{"formula": "hydroxylated alpha-phase Al2O3 (0001) with 15.3 × 10¹⁴ bridging OH groups per cm²", "case": "Al atom (in C2H6AlO; bonded to O and C, and to 2 O of the surface) of the adsorbed product of the step O-AlMe2* + H2O2 → O-AlMe(OMe)* + H2O (earlier: AlMe3 monomer binds at O-H and loses Me as CH4), surface coverage 0.73 nm⁻²", "xc": "PBEsol ΔSCF on r²SCAN+rVV10 geometries", "remark": "its lab check passed, but had no case like this; the product may have lower forms", "ΔBE(Al 2p3/2) vs. the substrate peak [eV]": 0.09}